| compound | system | method | remark | activation energy from the adsorbed reactant [eV] |
|---|---|---|---|---|
| reaction H2* → 2 H* on Ru(0001) precovered with 1.9 dmpd per nm² | 1.59 nm² cell, dmpd: 2,4-dimethylpentadienyl | rev-vdW-DF2 | this method missed its lab check on clean surfaces' barriers; an adsorbed state may be short-lived | 0.00 |
| the reaction cyclo[C(CH2CH3)(O)CHCHCHCHCH]* → PhEt* + O* on Mo(110) | PhEt: ethylbenzene | RPBE//rev-vdW-DF2 | - | 0.21 |